Computed values

* Co3NiH4 in Pm-3m: LDA (VWN) (remark: doubtful: it includes the strain energy of another functional's geometry) energy relative to the composition-weighted average of NiH and CoH in their Fm-3m forms 34.08 meV per atom
* tetragonal cobalt nickel hydride CoNiH2 in P4/mmm, no. 123: PET-OMat-S (machine-learned potential) energy relative to the composition-weighted average of NiH and CoH in their Fm-3m forms 34.35 meV per atom
* cubic cobalt nickel hydride CoNi3H4 in Pm-3m, no. 221: r2SCAN (remark: doubtful: it includes the strain energy of another functional's geometry) energy relative to the composition-weighted average of NiH and CoH in their Fm-3m forms 35.57 meV per atom